With HSE06 hybrid DFT, we obtain for a Tl_K center in perovskite KNiF₃ (space group Pm3̄m, no. 221) (1-in-6 replacement) a computed maximum gap around the Fermi energy of 5.029 eV, a computed highest occupied to lowest unoccupied eigenvalue gap of 5.029 eV, a total spin moment per cell of 0.000 Bohr magnetons and a largest atomic spin magnetic moment of 1.764 Bohr magnetons. In the lab, undoped KNiF3 (cubic perovskite, Pm-3m) shows a band gap of 6.2 eV (approximate value).
With HSE06 hybrid DFT, we obtain for Pb substituting for Lu (7-fold site) in Lu3TaO7 (space group C2221) (1 in 12) a unit-cell edge length a of 7.466 Å, a b lattice parameter of 10.41 Å, a unit-cell parameter c of 7.355 Å, an avg. dopant–NN distance (7 neighbors) of 2.434 Å and a relative change in volume per atom of 1.106 %.
Calculations on SrCaScCuO₆ (space group F4̄3m, no. 216) with WC yield a computed band-gap energy of 0.00 eV.
With r2SCAN meta-GGA, we obtain for a C_N center (next to 4 Cr, 1 Mo and 1 Ta) in TaMo₂CrN₂ (space group P4mm, no. 99) (1-in-8 replacement) a ΔE_sub of 1.48 eV.
With r2SCAN meta-GGA, we obtain for a N_C center (site 1 of 2) in Mo₂C (space group P3̄1m, no. 162) (1-in-9 replacement) a ΔE_sub of -0.60 eV.
With r2SCAN meta-GGA, we obtain for a Li_Ir center in Cr₃Ir (space group Pm3̄n, no. 223) (1-in-8 replacement) a ΔE_sub of 2.03 eV.
With r2SCAN meta-GGA, we obtain for Sr₄RhAg₂(110) (space group C2/m, no. 12) (slab thickness = 4.4 Å) an electronic density of states near the Fermi level (within about 0.2 eV) of 0.524 states/eV per atom.
Calculations on TlCdSbBr₆ (space group P312, no. 149) with DFT (PBEsol) yield a lowest ω_opt(Γ) (< 0 if imaginary) of 19.95 cm⁻¹, an average electronic part of the relative permittivity of 4.750 and a directionally averaged long-wavelength refractive index of 2.179.